| crystal | symmetry | case | method | remark | result |
|---|---|---|---|---|---|
| LaYPd2 | P4/mmm | Ag substituting for Pd, 1 in 16 | r2SCAN meta-GGA | - | substitution energy 1.13 eV |
| (101) tetragonal NiPd5 surface | No. 123 | 5.3 Å film | HSE06 hybrid DFT | - | work function 4.88 eV |
| rhombohedral sodium hexafluorobismuthate (NaBiF6) | No. 148 | barium substituting for sodium, 1 in 4 | DFT (PBEsol) | doubtful | net spin moment of the cell 0.399 μB; largest spin moment on one atom 0.023 μB |
| rhombohedral NiGeO3 | No. 148 | - | rigid-ion Morse (force field) | - | elastic constant C44 70.12 GPa; Poisson's ratio (Hill average) 0.291; longitudinal speed of sound in a polycrystal 7.354 km/s; transverse speed of sound in a polycrystal 3.996 km/s; elastic Debye temperature 620.9 K |
| triclinic V2BaF12 | No. 1 | freestanding sheet, 2 layers | rVV10 | - | cleavage energy 0.17 J/m2 |
| rhombohedral AlAu4Mg2Sr | No. 166 | - | DFT (PBEsol) | without LO-TO splitting | highest zone-center phonon 265 cm-1 |
| monoclinic ZnMg3Ca | No. 11 | - | DFT (PBEsol) | - | formation energy -0.11 eV/atom |
| trigonal Al2In4As5Sb | No. 156 | neutral antimony self-interstitial, 36-atom cell, from the pure elements | rMS-RPBEl | doubtful: it includes the strain energy of another functional's geometry | formation energy 2.54 eV |
| trigonal Zn7CdTe8 | No. 156 | gallium substituting for zinc (site 5 of 7), 1 in 21 | r2SCAN meta-GGA | - | lattice constant a 4.359 Å; lattice constant c 28.79 Å; mean distance from the doped site to its 4 nearest neighbours 2.796 Å; change in volume per atom 0.812 % |
| CdSnO2 | P21/m | - | r2SCAN meta-GGA | - | lattice constant a 6.032 Å; lattice constant b 5.655 Å; lattice constant c 7.833 Å; density 6.711 g/cm³; mean distance to the nearest neighbour 2.154 Å; β of the conventional cell 102.9 ° |
| triclinic TaHf2S4Se2 | No. 2 | - | rev-vdW-DF2 | - | density of states within about 0.4 eV of the Fermi level 0.305 states/eV per atom |
| tetragonal Nb3B2 | No. 127 | scandium substituting for niobium (6-fold site), 1 in 18 | mBEEF | - | density of states within about 0.4 eV of the Fermi level 0.357 states/eV per atom |
| hexagonal RhAuO2 | No. 194 | neutral gold on the rhodium site, 32-atom cell | r²SCAN+D3(BJ) | doubtful: the moment doesn't fit the electron count, so bands are partly filled on this k-mesh | net spin moment of the cell 1.75 μB; largest spin moment on one atom 0.736 μB |
| (110) cubic VCo surface | No. 221 | 10.1 Å film | DFT (PBEsol) | - | surface energy 2.42 J/m2 |
| tetragonal VTaSi2As2 | No. 99 | - | GAM | - | volume 14.4 Å³/atom |
| tetragonal Al3NiPtRh | No. 99 | neutral aluminum on the platinum site, 24-atom cell | r2SCAN meta-GGA | - | largest shift of a host atom 0.108 Å |